Calculated properties

1. substitutional Zn at the Ga dangling-bond site (three N neighbours) near the interface between SiO2 and the polar faces of Al0.25Ga0.75N, 0.6 Å deep in Al0.25Ga0.75N, measured from interface 1, its cation face (0001) adjoining SiO2: r2SCAN (remark: one site in one model; not checked against measurements) passivation reaction energy (negative if exothermic) exchanging atoms with hcp Zn and α-Ga (Fermi level at mid-gap of Al0.25Ga0.75N) 0.35 eV